Computed values

A two-dimensional crystal of C was studied in PBE, where its mean in-plane stiffness (2D Young's modulus) equals 343.9 N/m.
Within MACE-MPA-0 (machine-learned potential), a two-dimensional crystal of MoSSe is found to have a mean in-plane stiffness (2D Young's modulus) of 130.8 N/m.
A two-dimensional crystal of GeSSe was studied in MACE-MPA-0 (machine-learned potential), where its mean in-plane stiffness (2D Young's modulus) equals 53.83 N/m.
A sheet of InGaTe2 was studied in LDA, where its mean in-plane stiffness (2D Young's modulus) equals 50.34 N/m.